Calculated properties

With DFT (PBEsol), we obtain for Ti2GaO [R3m] a lowest optical phonon at the zone centre (negative if imaginary) of 122.2 cm⁻¹.
With TM, we obtain for Ag2HgPbSTe3 [Cm] a volume of 31 Å³ per atom.
With DFT-LDA, we obtain for Heusler TiFe2Sn [Fm-3m] a density of states within about 0.2 eV of the Fermi level of 0.235 states/eV per atom and a mean Fermi velocity of 1.579 10⁵ m/s.
Calculations on MgGa2TiO6 [R3] with MACE-MPA-0 (machine-learned potential) (remark: without LO-TO splitting) yield a highest zone-center phonon of 676 cm⁻¹.
With AFQMC, we obtain for NaHF [C2/m] a cohesive energy of 3.398 eV/atom.
With PET-OMat-S (machine-learned potential), we obtain for VSi2C3 [P3m1] a volume of 11 Å³ per atom.
With HISS, we obtain for Ta2NbB4 [Immm] (lattice fixed to that of Ta2VB4) a density of states within about 0.2 eV of the Fermi level of 0.207 states/eV per atom.
With PET-MAD-S 1.6 (machine-learned potential), we obtain for Ca3Ag2Al [Cmmm] a formation energy of -0.3 eV per atom.
Calculations on CdPbF6 [R-3] ((0001) biaxial strain, ε = +1.5%) with DFT-LDA yield a lowest optical phonon at the zone centre (negative if imaginary) of 68.60 cm⁻¹.
With hybrid DFT (HSE06), we obtain for Rb2OsO2F4 [C2/m] (+1.5% shear, axes [010] and [100]) a theoretical band gap of 3.2 eV.
With PET-OMAD-S (machine-learned potential), we obtain for Sr6Te5Se [C2/m] a volume of 35 Å³ per atom.
With DFT (r2SCAN), we obtain for Sr2AlNbO6 [I4/m] (-1.2% strain applied along the [110] axis) (remark: doubtful) a volume of 12 Å³ per atom.
With DFT-LDA, we obtain for YZn3Cu2 [Cmmm] (remark: doubtful: it includes the strain energy of another functional's geometry) a formation energy of -0.3 eV per atom.
Calculations on ScRhCu2 [P4/mmm] with DFT (PBEsol) yield a formation energy of -0.5 eV per atom.
With DFT-LDA, we obtain for YGaN2 [P-4m2] (ε = +1% along [100], all other strain components zero) a theoretical band gap of 0.4 eV.
With MACE-MPA-0 (machine-learned potential), we obtain for Sc2TiZnC [P4/mmm] an elastic constant C44 of 57.82 GPa, a Poisson's ratio (Hill average) of 0.232, a longitudinal speed of sound in a polycrystal of 6.373 km/s, a transverse speed of sound in a polycrystal of 3.764 km/s and an elastic Debye temperature of 485.2 K.
Calculations on Sn5GeSiC3 [Cm] with hybrid DFT (HSE06) yield a theoretical band gap of 0.0 eV.
With r2SCAN+D3(BJ)-ATM, we obtain for NaAg3ZrSe4 [P-43m] a mean electronic relative permittivity of 5.224, a long-wavelength refractive index (mean over directions) of 2.286 and a birefringence (extraordinary less ordinary index) of 0.000.
With CAM-B3LYP, we obtain for LiLuC2O6 [R-3] a theoretical band gap of 9.9 eV.
Calculations on Ca3PBr3 [Pm-3m] (-1% strain applied along the [001] axis) with DFT (r2SCAN) yield an energy relative to the unstrained cell of 0.847 meV/atom and a uniaxial stress, positive in tension of -0.959 GPa.
Calculations on NaAg3Br3I [P4/mmm] with PET-OMAD-S (machine-learned potential) yield a volume of 25 Å³ per atom.
With hybrid DFT (HSE06), we obtain for BaIrGe2 [R-3m] a bulk modulus of 84 GPa.
Calculations on ScRh3B2 [P6/mmm] with MS-PBEl yield a density of states within about 0.2 eV of the Fermi level of 0.405 states/eV per atom.
With DFT (PBEsol), we obtain for Tl3TaS4 [I-43m] (remark: without LO-TO splitting) a highest zone-center phonon of 421 cm⁻¹.